Simulation summary

We ran r2SCAN meta-GGA on Si on Hf's site next to interstitial O in HfO2 (space group Pca21) (charge +2, at a 3-fold site of O, C1 symmetry, local vibrational mode: the 4th highest of 4, mainly a stretch of O-O) and found that its share of the mode's kinetic energy (on an O 1.49 Å from the defect's O) is 0.48, its share of the mode's kinetic energy (on the defect's O with the longer distance to its nearest O) is 0.41 and its share of the mode's kinetic energy (on an O 1.66 Å from the defect's Si) is 0.05.

When B on Ga's site next to Sc on Ga's site in wurtzite GaN (space group P63mc) (charge +1, Cs symmetry, local vibrational mode: the 4th highest of 8, mostly of atoms other than the defect's B, in a phonon gap) is calculated with r2SCAN meta-GGA, the share of the mode's kinetic energy (on an N 1.49 Å from the defect's B) is 0.50, the share of the mode's kinetic energy (on an N 1.53 Å from the defect's B, the higher in share of 2 such) is 0.17, the share of the mode's kinetic energy (on an N 1.53 Å from the defect's B, the lower in share of 2 such) is 0.10 and the share of the mode's kinetic energy (on a nearby Sc) is 0.08.

We ran r2SCAN meta-GGA on a H_i-H_i pair in 3C-SiC (space group F-43m, no. 216) (3C polytype, charge 0, Cs symmetry, local vibrational mode: the highest of 5, mainly a stretch of C-H) and found that its share of the mode's kinetic energy (on the defect's H nearest to C) is 0.95, its share of the mode's kinetic energy (on a C 1.08 Å from the defect's H) is 0.05 and its angle of the motion from a ⟨111⟩ direction (for the defect's H nearest to C) is 5 degrees.

When a Be_Ga-Te_As pair in zincblende GaAs (charge 0, C3v symmetry, local vibrational mode: the highest of 2, 2-fold degenerate) is calculated with r2SCAN meta-GGA, the share of the mode's kinetic energy (on the defect's Be) is 0.93, the share of the mode's kinetic energy (on an As 2.27 Å from the defect's Be, the highest in share of 3 such) is 0.02, the share of the mode's kinetic energy (on an As 2.27 Å from the defect's Be, the 2nd highest in share of 3 such) is 0.02 and the share of the mode's kinetic energy (on an As 2.27 Å from the defect's Be, the 3rd highest in share of 3 such) is 0.02.

When a Hf_Y-H_i pair in C-type Y2O3 (charge -1, C1 symmetry, local vibrational mode: the 3rd highest of 3) is calculated with r2SCAN meta-GGA, the share of the mode's kinetic energy (on the defect's H) is 0.94 and the angle of the motion from a ⟨111⟩ direction (for the defect's H) is 4 degrees.

We ran r2SCAN meta-GGA on N on O's site next to Na on Zn's site in wurtzite ZnO (space group P63mc) (charge +4, C1 symmetry, local vibrational mode: the highest of 5 found about its light atoms, mainly a stretch of O-N) (remark: further local modes may be missing) and found that its share of the mode's kinetic energy (on the defect's N) is 0.56, its share of the mode's kinetic energy (on an O 1.25 Å from the defect's N) is 0.40, its share of the mode's kinetic energy (on an O 1.27 Å from the defect's N) is 0.04 and its angle of the motion from the c axis (for the defect's N) is 85 degrees.

We ran r2SCAN meta-GGA on Si on Sb's site next to interstitial H in zinc-blende GaSb (space group F-43m) (charge 0, C3v symmetry, local vibrational mode: the 4th highest of 4) and found that its share of the mode's kinetic energy (on the defect's Si) is 0.80, its share of the mode's kinetic energy (on a Ga 1.77 Å from the defect's H) is 0.07, its share of the mode's kinetic energy (on a Ga 2.42 Å from the defect's Si, the highest in share of 3 such) is 0.04, its share of the mode's kinetic energy (on a Ga 2.42 Å from the defect's Si, the 2nd highest in share of 3 such) is 0.03, its share of the mode's kinetic energy (on a Ga 2.42 Å from the defect's Si, the 3rd highest in share of 3 such) is 0.03 and its angle of the motion from a ⟨111⟩ direction (for the defect's Si) is 0 degrees.

When a Mg_In-P_In pair in ZB InP (charge -1, C1 symmetry, local vibrational mode: the 2nd highest of 14 found about its light atoms) is calculated with r2SCAN meta-GGA (remark: further local modes may be missing), the share of the mode's kinetic energy (on the defect's P) is 0.51, the share of the mode's kinetic energy (on a P 2.26 Å from the defect's P) is 0.18, the share of the mode's kinetic energy (on a P 2.28 Å from the defect's P) is 0.17, the share of the mode's kinetic energy (on a P 2.23 Å from the defect's P) is 0.09 and the angle of the motion from a ⟨110⟩ direction (for the defect's P) is 19 degrees.

When P_S in zincblende ZnS (charge 0, D2d but nearly Td symmetry, local vibrational mode: the only one, 2-fold degenerate, in a phonon gap) is calculated with r2SCAN meta-GGA (remark: the cell may be too small; may depend on the cell's size and k-points), the share of the mode's kinetic energy (on the defect's P) is 0.28, the share of the mode's kinetic energy (on a Zn 2.32 Å from the defect's P, the highest in share of 4 such) is 0.05, the share of the mode's kinetic energy (on a Zn 2.32 Å from the defect's P, the 2nd highest in share of 4 such) is 0.05, the share of the mode's kinetic energy (on a Zn 2.32 Å from the defect's P, the 3rd highest in share of 4 such) is 0.05, the share of the mode's kinetic energy (on a Zn 2.32 Å from the defect's P, the 4th highest in share of 4 such) is 0.05 and the share of the mode's kinetic energy (on a nearby S, the highest in share of 4 such) is 0.04.

We ran r2SCAN meta-GGA on a Cl_Se-O_Se pair in 2H-WSe2 (2H polytype, at the measured lattice, charge 0, Cs symmetry, local vibrational mode: the 4th highest of 4, in a phonon gap) and found that its share of the mode's kinetic energy (on the defect's Cl) is 0.37, its share of the mode's kinetic energy (on a W 2.06 Å from the defect's O, the higher in share of 2 such) is 0.13, its share of the mode's kinetic energy (on a W 2.06 Å from the defect's O, the lower in share of 2 such) is 0.12, its share of the mode's kinetic energy (on a W 2.03 Å from the defect's O) is 0.08 and its angle of the motion from the c axis (for the defect's Cl) is 68 degrees.

We ran r2SCAN meta-GGA on a C_O-Ti_In pair in c-In2O3 (charge +2, C1 symmetry, local vibrational mode: the 2nd highest of 2, mainly a stretch of Ti-C) and found that its share of the mode's kinetic energy (on the defect's C) is 0.71, its share of the mode's kinetic energy (on a Ti 2.00 Å from the defect's C) is 0.15, its share of the mode's kinetic energy (on an O 1.39 Å from the defect's C) is 0.04 and its angle of the motion from a ⟨100⟩ direction (for the defect's C) is 2 degrees.

We ran r2SCAN meta-GGA on a N_P-O_P pair in zincblende GaP (charge -1, C1 symmetry, local vibrational mode: the 4th highest of 5) (remark: the cell may be too small) and found that its share of the mode's kinetic energy (on the defect's N) is 0.83, its share of the mode's kinetic energy (on the defect's O) is 0.05 and its angle of the motion from a ⟨111⟩ direction (for the defect's N) is 17 degrees.

We ran r2SCAN meta-GGA on an Al_La-Ge_La pair in hexagonal La2O3 (charge -3, at a 4-fold site of O, C1 symmetry, local vibrational mode: the 2nd highest of 4, mainly a stretch of O-Al) and found that its share of the mode's kinetic energy (on an O 1.79 Å from the defect's Al) is 0.52, its share of the mode's kinetic energy (on an O 1.80 Å from the defect's Al) is 0.23, its share of the mode's kinetic energy (on the defect's Al) is 0.19 and its share of the mode's kinetic energy (on an O 1.75 Å from the defect's Al) is 0.03.

When a Mg_Al-N_O pair in rhombohedral LaAlO3 (charge +2, C1 symmetry, local vibrational mode: the highest of 2 found about its light atoms) is calculated with r2SCAN meta-GGA, the share of the mode's kinetic energy (on the defect's N) is 0.41, the share of the mode's kinetic energy (on a nearby O) is 0.17, the share of the mode's kinetic energy (on an Al 1.84 Å from the defect's N) is 0.16, the share of the mode's kinetic energy (on an O 1.50 Å from the defect's N) is 0.10, the share of the mode's kinetic energy (on an O 1.47 Å from the defect's N) is 0.10 and the angle of the motion from the c axis (for the defect's N) is 57 degrees.

We ran r2SCAN meta-GGA on an As_Ge-O_i pair in diamond-cubic Ge (space group Fd-3m, no. 227) (at the measured lattice, charge +1, C1 symmetry, local vibrational mode: the 2nd highest of 2) and found that its share of the mode's kinetic energy (on the defect's O) is 0.55, its share of the mode's kinetic energy (on a Ge 1.76 Å from the defect's O) is 0.23, its share of the mode's kinetic energy (on a Ge 1.79 Å from the defect's O) is 0.21 and its angle of the motion from a ⟨110⟩ direction (for the defect's O) is 13 degrees.

When a F_O-Si_Ge pair in quartz-type GeO2 (charge +1, C1 symmetry, local vibrational mode: the 4th highest of 9, in a phonon gap) is calculated with r2SCAN meta-GGA, the share of the mode's kinetic energy (on the defect's Si) is 0.33, the share of the mode's kinetic energy (on an O 1.62 Å from the defect's Si, the highest in share of 3 such) is 0.31, the share of the mode's kinetic energy (on a nearby Ge, the higher in share of 2 such) is 0.10, the share of the mode's kinetic energy (on an O 1.62 Å from the defect's Si, the 2nd highest in share of 3 such) is 0.09, the share of the mode's kinetic energy (on a nearby Ge, the lower in share of 2 such) is 0.05 and the share of the mode's kinetic energy (on an O 1.62 Å from the defect's Si, the 3rd highest in share of 3 such) is 0.05.